DFT results

Ru(0001) with no preadsorbed species, band of the symmetric W-C stretch of C bonded to O and W (one mode per cell) at the reacting site after the step W(CO)6 → W(CO)5* + CO*, 1.0 nm² surface cell | PBEsol (remark: the product may have lower forms) | ⟨d⟩ of the stretching bonds 2.019 Å
otherwise H-terminated Si(110), band of the Si-H stretch of SiH bonded to Ge and two Si (one mode per cell) beside the reacting site before the step Si2H6(g) → Si2H5* + H* (at two bonded surface atoms (bare Si and bare Ge)), 1.3 nm² surface cell | PBEsol | ⟨d⟩ of the stretching bonds 1.512 Å
hydroxylated α-Al2O3(0001) surface with 15.3 bridging OH groups per nm², band of the O-H stretch of hydrogen-bonded OH bonded to two Al and Ru (the lower in wavenumber of 2 such; one mode per cell) at the reacting site after the step O-H* + Ru(EtCp)2 → O-Ru(EtCp)* + EtCpH, 1.4 nm² surface cell | PBEsol (remark: the product may have lower forms) | ⟨d⟩ of the stretching bonds 0.994 Å
α-cristobalite SiO2(101) with 4.9 single silanols per nm², band of the O-H stretch of hydrogen-bonded OH bonded to Si (one mode per cell) at the reacting site after the step O-H* + MoCl5 → O-MoCl4* + HCl, 1.6 nm² cell | r2SCAN+rVV10 (remark: the product may have lower forms) | ⟨d⟩ of the stretching bonds 0.969 Å | Cartesian force constant of the bonded pair projected onto the bond axis 45.3 eV/Å² | length of the H···Cl hydrogen bond 2.27 Å
hydroxylated m-HfO2(-111) with 2.3 terminal and 2.3 bridging OH groups per nm², band of the C-H stretch of CH bonded to two C and Ru (5 modes per cell) at the reacting site after the step O-H* + RuCp2 → O-Ru(C5H5)* + CpH, 1.3 nm² surface cell | r2SCAN+rVV10 (remark: the product may have lower forms) | ⟨d⟩ of the stretching bonds 1.081 Å | Cartesian force constant of the bonded pair projected onto the bond axis 33.8 eV/Å²
amorphous Si3N4 with 4.3 F and 4.3 NH per nm², band of the N-H stretch of NH bonded to two Si (2 modes per cell), 1.2 nm² surface cell | rev-vdW-DF2 (remark: one small patch, and a learned potential made the glass) | ⟨d⟩ of the stretching bonds 1.020 Å
Mo(110) with no preadsorbed species, band of the antisymmetric C-H stretch of CH3 bonded to N (2 modes per cell) at the reacting site after the step SiMe3(NMe2) → SiMe3* + NMe2*, 1.1 nm² surface cell | PBEsol (remark: the product may have lower forms) | ⟨d⟩ of the stretching bonds 1.110 Å
a-InGaZnO4 surface at a coverage of 6.9 OH/nm², band of the O-H stretch of OH bonded to Ga (one mode per cell) at the reacting site after the step O-H* + AlMe3 → O-AlMe2* + CH4, 1.2 nm² surface cell | PBEsol (remark: one small patch, and a learned potential made the glass; the product may have lower forms) | ⟨d⟩ of the stretching bonds 0.973 Å
AlN(10-10) fully covered with Al–NH2 and N–H groups (one adsorbate per top-layer Al or N), band of the Al-N stretch of NH2 bonded to Al (mixed with the motion of the slab's own bonds; rock of NH2 bonded to Al; 5 modes per cell) at the reacting site after the step N-H* + HfCl4 → N-HfCl3* + HCl, 0.9 nm² surface cell | HSE06-D3(BJ) (remark: the product may have lower forms) | ⟨d⟩ of the stretching bonds 1.816 Å